LDA predicts that orthorhombic CrGe2Si2W (#38) has a volume per atom of 13.2 A^3/atom.
LDA predicts that layered perovskite MoO4Sr2 (at 2 gigapascals) has a volume per atom of 13.3 A^3/atom.